Relaxed structures from a DFT study of an extra O atom in amorphous Ir45Ta55

They can include metastable forms, forms that only their symmetry keeps from distorting, and reference structures, such as a clean host or a free molecule. Many lattices were held, and may come from another functional. Learned potentials proposed many of the starting structures, and made any amorphous part.

A cell of the glass with one added O atom (45 Ir, 1 O and 55 Ta atoms), relaxed in r2SCAN:
101
Lattice="11.7076 0.1298 0.325 0.1276 11.9783 -0.3581 0.3286 -0.3598 11.9622" pbc="T T T"
Ir 8.893 11.944 -0.076
Ta 1.429 1.545 0.376
Ir 3.877 9.696 0.628
Ta 10.179 2.435 0.727
Ta 11.505 6.368 0.706
Ta 4.175 6.878 0.668
Ta 8.81 7.42 0.71
O 1.692 7.169 0.828
Ta 6.311 11.33 0.791
Ir 5.073 3.718 1.098
Ir 11.419 11.806 1.18
Ir 0.352 3.842 1.494
Ir 9.346 4.961 1.514
Ta 4.336 1.197 1.679
Ta 1.434 9.192 1.737
Ta 7.276 2.234 1.79
Ta 6.099 8.484 1.771
Ta 6.773 5.525 1.915
Ir 2.163 11.834 2.157
Ir 10.518 8.597 2.354
Ta 8.473 10.134 2.445
Ta 2.668 3.22 2.734
Ta 1.505 6.144 2.676
Ir 4.02 5.425 2.83
Ta 9.253 0.748 3.031
Ta 0.22 1.584 3.049
Ir 3.697 8.12 3.142
Ta 4.324 10.622 3.073
Ta 9.814 3.433 3.502
Ir 7.775 7.631 3.506
Ta 10.26 6.281 3.641
Ta 5.617 3.411 3.804
Ta 11.248 10.933 3.856
Ta 6.321 0.421 4.028
Ir 0.532 8.076 3.998
Ir 3.728 1.539 4.339
Ir 0.484 3.974 4.374
Ir 7.796 5.032 4.384
Ir 2.116 10.078 4.403
Ta 5.529 6.544 4.592
Ir 7.907 2.32 4.82
Ir 2.591 6.408 5.048
Ir 9.702 8.866 5.041
Ta 6.71 9.52 4.952
Ir 8.724 11.509 5.032
Ta 1.546 0.505 5.363
Ir 4.628 11.302 5.484
Ta 3.476 4.056 5.715
Ta 10.5 1.462 5.837
Ta 4.041 8.733 5.899
Ta 11.639 6.356 6.057
Ir 5.51 2.027 6.259
Ta 9.588 4.21 6.283
Ta 8.426 6.805 6.364
Ir 1.481 8.415 6.443
Ta 6.406 4.369 6.651
Ta 11.439 10.577 6.67
Ta 0.873 3.458 6.959
Ir 4.58 6.305 7.029
Ir 2.418 10.809 7.068
Ir 6.812 11.615 7.102
Ir 3.063 1.713 7.184
Ta 8.633 9.711 7.236
Ta 7.937 1.958 7.368
Ir 6.279 8.628 7.584
Ir 10.575 8.137 7.694
Ir 0.459 0.863 7.805
Ta 2.026 6.225 7.776
Ir 9.547 0.143 8.296
Ir 10.845 5.467 8.322
Ta 4.72 10.628 8.273
Ir 10.294 2.797 8.468
Ir 3.391 8.421 8.615
Ta 3.291 3.688 8.82
Ir 6.492 6.234 8.776
Ta 5.372 1.522 8.924
Ta 8.187 4.451 8.886
Ta 0.887 9.342 8.86
Ta 2.466 0.484 9.495
Ta 8.602 7.528 9.477
Ir 9.858 9.932 9.652
Ta 7.334 10.996 9.677
Ir 3.968 6.053 9.868
Ir 1.213 5.073 9.971
Ta 0.497 2.599 10.194
Ir 11.204 7.375 10.268
Ta 8.812 1.681 10.388
Ta 5.69 4.083 10.437
Ta 5.504 8.619 10.473
Ta 11.364 0.002 10.634
Ir 4.684 11.391 10.732
Ta 10.164 4.716 10.751
Ta 2.069 7.66 10.872
Ir 3.834 2.123 11.145
Ta 2.162 10.41 11.237
Ir 6.435 1.335 11.388
Ir 6.87 6.458 11.454
Ir 8.096 9.104 11.551
Ir 7.904 3.679 11.709
Ta 2.863 4.307 11.864
Ta 11.062 9.302 11.958

A cell of the glass with one added O atom (45 Ir, 1 O and 55 Ta atoms), relaxed in r2SCAN:
101
Lattice="11.9287 0.1536 0.0631 0.1543 11.9629 -0.0994 0.0635 -0.0999 11.8183" pbc="T T T"
Ir 10.778 10.308 0.184
Ir 7.106 2.314 0.307
Ta 11.473 0.898 0.608
Ir 8.852 7.047 0.574
Ta 4.344 1.547 0.85
Ta 1.601 2.573 0.949
Ir 1.227 5.361 1.11
Ta 3.491 7.478 1.239
Ir 6.263 7.848 1.177
Ta 4.719 10.329 1.228
Ir 10.968 3.534 1.268
Ta 8.148 9.836 1.427
Ir 6.647 0.076 1.717
Ir 2.523 11.965 1.694
Ta 3.612 4.434 1.782
Ta 6.481 4.856 1.8
Ir 1.061 8.017 1.786
Ta 8.781 2.232 2.182
Ta 0.479 10.481 2.19
Ir 9.863 11.769 2.42
Ir 10.319 8.763 2.459
Ir 8.918 4.919 2.727
Ir 5.692 2.501 2.816
Ta 11.158 6.267 2.816
Ir 3.034 9.462 3.015
Ir 0.133 1.31 3.128
Ta 8.121 7.415 3.089
Ir 6.378 9.629 3.42
Ta 3.003 2.235 3.547
Ta 0.739 3.853 3.466
Ta 5.112 7.052 3.467
Ta 4.834 11.825 3.527
Ta 2.409 6.413 3.706
Ir 7.344 0.318 4.216
Ta 0.443 8.465 4.412
Ta 2.179 11.698 4.447
Ta 4.959 4.344 4.508
Ir 7.771 2.965 4.556
Ta 9.055 10.098 4.563
Ir 11.58 11.161 4.692
Ir 7.202 5.634 4.875
Ta 9.842 1.295 4.986
Ir 9.998 7.65 5.082
Ta 9.735 4.496 5.152
Ta 3.984 9.049 5.341
Ir 2.431 4.543 5.552
Ta 6.769 8.084 5.586
Ta 5.28 1.711 5.694
Ir 11.72 2.984 5.755
Ta 11.976 5.944 5.782
Ta 6.534 10.88 6.004
Ir 2.529 1.925 6.069
Ir 1.621 9.947 6.242
Ir 1.993 7.248 6.362
Ir 3.97 11.37 6.505
Ta 4.438 6.272 6.562
Ir 7.753 1.356 6.811
Ta 0.397 0.512 6.942
Ta 6.969 3.926 6.929
Ir 9.983 11.448 6.917
Ir 8.549 9.052 7.133
Ta 11.319 9.179 7.209
Ta 9.45 6.576 7.427
Ir 4.4 3.678 7.468
Ir 6.938 6.657 7.803
Ta 1.428 3.677 7.904
Ir 10.857 4.532 7.873
Ta 9.987 2.118 7.954
Ta 5.761 9.088 8.218
Ir 5.724 0.153 8.314
Ta 2.696 8.658 8.444
Ta 3.09 1.288 8.477
Ta 0.376 6.657 8.688
Ta 8.183 11.104 8.712
Ir 1.566 11.122 8.751
Ir 8.296 4.343 9.12
Ir 4.511 6.692 9.146
Ta 11.004 11.519 9.419
Ta 7.405 1.916 9.492
O 1.642 5.093 9.528
Ta 5.719 4.349 9.627
Ta 9.587 8.646 9.643
Ir 4.044 10.697 9.585
Ta 0.47 1.771 9.695
Ir 0.29 8.954 9.788
Ir 10.038 6.089 10.006
Ir 4.864 1.972 10.203
Ta 7.168 6.701 10.447
Ta 2.978 3.789 10.531
Ir 9.851 2.205 10.641
Ta 11.912 4.499 10.848
Ta 2.193 6.839 10.773
Ta 4.742 8.545 10.828
Ir 7.458 9.274 10.828
Ta 6.215 11.479 10.803
Ir 2.377 0.668 10.996
Ta 2.113 9.935 11.425
Ta 8.935 11.954 11.475
Ir 4.901 5.641 11.715
Ta 8.88 4.384 11.817
Ta 11.412 7.528 11.764
